DFT results

| Formula | Space group | System | Method | Remark | Result |
|---|---|---|---|---|---|
| CaV2O5 | P2_1/m, monoclinic | Sc_Ca defect, 1 in 4 | SCAN+rVV10 | doubtful | total magnetic moment per cell 0.013 μ_B; maximum site-projected spin moment 1.215 μ_B |
| Y3As2PO12 | C222, orthorhombic | - | LDA | doubtful: it includes the strain energy of another functional's geometry | energy of mixing ΔE_mix (reference states: YPO4 and YAsO4, both in space group P6222) 1.521 meV per atom |